PBEsol ΔSCF on r2SCAN+rVV10 geometries run on clean Cu(111), N atom (bonded to C and Mo, and to Cu of the surface) of intact adsorbed Mo(NtBu)2(NMe2)2, coverage 0.67 × 10¹⁴ cm⁻² (remark: not checked against measurements) finished: core-level N 1s binding-energy shift (relative to N bonded to C and Mo in gaseous Mo(NtBu)2(NMe2)2, after adding the adsorbate-free surface's work function) = 0.40 eV